First-principles data

Task: estimate the HSEsol result for Ruddlesden–Popper Sn2Ba3O7.
Answer: volume 14.9 Å³ per atom

Task: estimate the HSE06+D3 result for CrMoCl6 in Fdd2.
Answer: computed least direct gap 2.58 eV and density 3.26 g/cm³

Q: What does DFT-r2SCAN give for RbErZnTe3 in Cmcm?
A: The volume is 34.6 Å³ per atom.

Task: estimate the RPBE result for Ir3LaB2 in P6/mmm (compare: mixture).
Answer: band gap in RPBE 0.00 eV
Measurements on it find a band gap of 0 eV (CaCu5 type (hP6), a metal, no gap).

Q: What does an optimally tuned hybrid (PBE-based, with a spin-orbit correction) give for YNaCs2I6 in Fm-3m?
A: The computed excess of the least direct gap over the band gap, by the optimally tuned hybrid is 0.00 eV.

Q: What does r²SCAN+rVV10 give for Pb3EuCl8 in R-3m (remark: the magnetic order is undecided)?
A: The magnetic moment is 0.58 μB per atom.

Q: What does DFT-PBE give for FeGeAs2 in I-42d?
A: The largest atomic moment is 2.48 μB, the magnetisation is 0.00 T, the size of the spin polarisation at Fermi level is 0.0 % and the lead of parallel spins over the best other order is -147 meV per magnetic atom.

Q: What does r²SCAN+rVV10 give for Ba3Tb2O5I2 in P42/mnm?
A: The bulk modulus is 45 GPa.